DFT results

According to the RPA on formation and cohesion (on r2SCAN's orbitals), Co1 Pa1 Zr1 [Fddd] (remark: from hcp Zr and ferromagnetic hcp Co) has a random-phase-approximation (RPA) formation energy of -0.29 eV per atom.

At the r2SCAN+rVV10 level, Mg3 O6 W1 [R3] shows a mean atomic volume of 10.4 Å³/atom.

At the r2SCAN level, Rh1 Sc1 Te1 [F-43m] shows a mass per unit volume of 7.41 g/cm^3, a formation energy ΔEcp relative to the most competing phases of -83 meV atom⁻¹ and an energy of cohesion of 5.10 eV per atom.

At the RPBE level, the (31-1) surface of Rh2In5 [C2/m] (remark: on (31−1), next to Rh) shows a RPBE dissociative adsorption energy of H2 (adjacent fragments) of -0.11 eV.

At the RPBE level, the (110) surface of Mg2Rh [I4/mmm] shows a RPBE-calculated adsorption energy E_ads for CO of -1.96 eV.

According to r2SCAN+rVV10, the (110) ordered In0.75Ga0.25Sb surface [P-43m] has a χ (semilocal DFT) of 4.33 eV and an ionisation potential from a semi-local functional of 4.66 eV.

According to HSE06, SrNdCrO4 [I4mm] (remark: 4f levels left out) has a calculated band gap of 3.80 eV.

At the the study of doping limits (r2SCAN, against HSE06's band edges) level, As4 Cd1 In4 Se1 [Pmn2_1] shows a VBM-referenced Fermi energy at the hole-doping limit of 0.04 eV and an upper limit of the Fermi level under n-type doping, measured down from the CBM of -0.932 eV.

At the r2SCAN+rVV10 level, Ag2 Ge1 Hg1 S3 Te1 [Cm] shows a mass per unit volume of 6.06 g/cm^3, a formation energy ΔEcp relative to the most competing phases of 41 meV atom⁻¹ and an energy of cohesion of 3.08 eV per atom.

According to r2SCAN, Cr1 Cu1 P2 Se6 [C2] (remark: the magnetic order is undecided) has a magnetic moment of 0.30 Bohr magnetons per atom.

According to r2SCAN+rVV10, Na1 Nb1 O6 Sn1 Sr1 [F-43m] has a shear modulus of 103 GPa and a tensile modulus of 261 GPa.

At the r2SCAN level, Ca1 Ge3 O4 [P-62c] shows a bulk elastic modulus of 55 GPa.

According to r2SCAN, the (221) surface of perovskite-type YRh3B [Pm-3m] has a vacuum work function of 4.11 eV.

At the HSE06 level, Lu3 O7 Sb1 [Cmcm] shows a HSE06 Fermi surface complexity factor for electrons of 1, a smallest principal electron effective mass (HSE06) of 0.44 m_e, a HSE06 electron effective mass along the heaviest direction of 0.47 m_e, a smallest HSE06 direct gap between the first and second conduction bands near the band edge of 1.79 eV, an assured Fermi surface complexity factor for electrons from HSE06 of 1 and an assured electron density-of-states effective mass (HSE06) of 0.44 m_e.

According to r2SCAN, Ni3 Sc2 Ti1 [Immm] has a bulk elastic modulus of 123 GPa.

At the r2SCAN level, ZrWMo [Imma] shows a mean atomic volume of 18.4 Å³/atom.